At the r2SCAN+D3(BJ) level, Ag6AsPS6 [#146] shows a volume of 20.5 Å³/atom.